Calculated properties

When Ag₂Al₂La(100) surface (I4/mmm) (slab thickness = 4.5 Å) is calculated with GGA-PBEsol, the surface energy is 1.2 J/m².
We ran BEEF-vdW on Bi₂In₆SbSe₃ (C2/m) and found that its volume is 29 Å³ per atom.
When CrIrTi₂ (P4/mmm) is calculated with MACE-MPA-0 (machine-learned potential), the shear modulus (Hill average) is 82.58 GPa, the Young's modulus (Hill average) is 218.4 GPa, the elastic constant C11 is 306.1 GPa, the elastic constant C12 is 148.9 GPa, the elastic constant C13 is 148.7 GPa and the elastic constant C33 is 341.5 GPa.
When W substituting for Pu in PuNi2Si2 (I4/mmm) (1 in 8) is calculated with GGA-PBEsol, the lattice constant a is 3.827 Å, the lattice constant c is 9.697 Å, the mean distance from the doped site to its 16 nearest neighbours is 2.972 Å and the change in volume per atom is -2.288 %.
We ran r2SCAN+SOC on V_Sc⁰ in BiSb₂Sc₄ (I-42d) (vs. pure elements, 28 atoms/cell) (remark: doubtful: it includes the strain energy of another functional's geometry) and found that its formation energy is 1.0 eV.
When Cu_Ni (5-fold site) in Ni₃Si₃Y (I4/mmm) (1 in every 12 substituted) is calculated with r2SCAN+rVV10, the density of states within about 0.4 eV of the Fermi level is 0.348 states/eV per atom.
When In_Ge (site 7 of 10) in CGe₅Si (Imm2) (dopant: In, 5%) is calculated with r2SCAN meta-GGA, the lattice constant a is 3.735 Å, the lattice constant b is 3.745 Å, the lattice constant c is 38.20 Å, the mean distance from the doped site to its 4 nearest neighbours is 2.542 Å and the change in volume per atom is 1.708 %.
We ran HSE12s on Ge₂LaMgPt (I-4m2) and found that its density of states within about 0.4 eV of the Fermi level is 0.204 states/eV per atom.
When V_Rh⁰ in AuCu₄Rh (F-43m) (calculated in a cell of 24 atoms) is calculated with HLE17, the density of states within about 0.4 eV of the Fermi level is 0.343 states/eV per atom.
We ran PET-MAD-S 1.6 (machine-learned potential) on Al₄As₃GaSb₂ (I-4m2) and found that its formation energy is -0.4 eV per atom.
We ran HSE06 hybrid DFT on K₂PRb(110) surface (Fm-3m) (slab thickness = 14.0 Å) and found that its ionization energy is 2.7 eV.
We ran r2SCAN meta-GGA on the (010) surface of Ca3Zn2Si4 (C2/m) (6.1 Å film) (remark: doubtful: the cell's symmetry or starting geometry may have kept it from a lower structure) and found that its surface energy is 1.1 J/m².
When HgP₂(001) surface (P4₃2₁2) (slab thickness = 19.6 Å) is calculated with GGA-PBEsol, the calculated smallest direct gap is 1.402 eV.
When Br₁₂Cs₄PbSn₃ (I4/m) is calculated with DFT-LDA (remark: doubtful: it includes the strain energy of another functional's geometry), the energy of mixing from CsPbBr3 and CsSnBr3 in the P4/mbm structure is 0.441 meV/atom.
We ran r2SCAN meta-GGA on Na2LaBiTe4 (P2/m) and found that its lattice constant a is 7.915 Å, its lattice constant b is 4.570 Å and its lattice constant c is 7.974 Å.
When Pb₅SnTe₆(010) surface (C2/m) (slab thickness = 13.6 Å) is calculated with BEEF-vdW (remark: doubtful: it includes the strain energy of another functional's geometry), the surface energy is 0.3 J/m².
We ran HISS on AuCuRh₂Sc₄ (R-3m) and found that its density of states within about 0.4 eV of the Fermi level is 0.421 states/eV per atom.
We ran GGA-PBEsol on a neutral F vacancy in CsInF3 (R-3) (30-atom cell) (remark: doubtful) and found that its net spin moment of the cell is 0.125 μB and its largest spin moment on one atom is 0.022 μB.
We ran r2SCAN meta-GGA on AlO (Immm) and found that its shear modulus (Hill average) is 63.45 GPa, its Young's modulus (Hill average) is 159.9 GPa, its Poisson's ratio (Hill average) is 0.260, its longitudinal speed of sound in a polycrystal is 8.284 km/s, its transverse speed of sound in a polycrystal is 4.715 km/s and its elastic Debye temperature is 672.3 K.
When Yᵢ⁰ in InN₂Y₃ (P6₃/mmc) (calculated in a cell of 36 atoms) is calculated with r2SCAN meta-GGA, the largest shift of a host atom is 0.811 Å.
We ran DFT-LDA on CuPbY(10-10) surface (P6₃mc) (slab thickness = 15.8 Å) (remark: doubtful: it includes the strain energy of another functional's geometry) and found that its surface energy is 1.6 J/m².
When Br_O (next to 2 Cu) in Ba₂CuO₃ (Immm) (1 in every 15 substituted) is calculated with vdW-DF, the density of states within about 0.4 eV of the Fermi level is 0.111 states/eV per atom.
When Au₂CoSn₄ (P-1) is calculated with SevenNet-0 (machine-learned potential), the volume is 22 Å³ per atom.
When CuNiV₂(110) surface (P4/mmm) (slab thickness = 3.5 Å) is calculated with r2SCAN meta-GGA, the mean distance to the nearest neighbour is 2.376 Å, the distance between the film's outermost nuclei is 1.618 Å and the shortest distance between two atoms is 2.338 Å.
When O₂Zr(010) surface (C2/m) (slab thickness = 10.4 Å) is calculated with HISS+SOC, the ionization energy is 7.3 eV.
We ran HSE06 hybrid DFT on Sc8TiC6 (P1) (middle pair) (remark: doubtful: it includes the strain energy of another functional's geometry) and found that its interaction energy of the pair (negative for attraction) is -0.103 eV.
We ran MACE-MPA-0 (machine-learned potential) on Si_O (5-fold site) in Sr2PbO4-type Cd₂O₄Sn (1 in every 16 substituted) and found that its substitution energy is 5.5 eV.
When the (11-20) surface of HNiOCl (P63mc) (8.3 Å film) is calculated with SOGGA, the largest spin moment on one atom is 1.543 μB.
When the (11-20) surface of CoNi4Cu3 (P3m1) (4.9 Å film) is calculated with GGA-PBEsol, the mean distance to the nearest neighbour is 2.373 Å, the distance between the film's outermost nuclei is 3.633 Å and the shortest distance between two atoms is 2.312 Å.
When Co_Mn (site 4 of 4) in HfMn₈Ta₃ (P3m1) (dopant: Co, 12.5%) is calculated with HSE06 hybrid DFT (remark: doubtful: the cells may be in different spin or electronic states, so their differences needn't come from the stated change), the density of states within about 0.4 eV of the Fermi level is 0.421 states/eV per atom, the spin polarisation near the Fermi level is 18.41 % and the net spin moment of the cell is 20.58 μB.
We ran HSE12s on Au₂GdSi₂ (I4/mmm) and found that its calculated band gap is 0.0 eV.
When Co₈Cu₆FeRu (Fmmm) is calculated with GGA-PBEsol, the mean distance from Fe to its 12 nearest neighbours is 2.503 Å.